First-principles data

crystal  space group  system  observed  theory  remark  result
LaInScAlO6  I-4  -  -  SevenNet-l3i5 (machine-learned potential)  without LO-TO splitting  highest phonon wavenumber at q = 0 (without LO–TO splitting) 740 cm⁻¹
Ta6NbC7  R-3m  at 12 GPa  -  r2SCAN meta-GGA  -  volumetric strain -3.299 %
InGaO3  R-3  -  InGaO3 (β-Ga2O3 type, C2/m): band gap 3.3 eV (approximate)  HSE06@PBE  -  calculated VBM–CBM gap 3.3 eV
Sn3ReS8  P-6m2  -  -  r2SCAN meta-GGA  -  calculated VBM–CBM gap 0.0 eV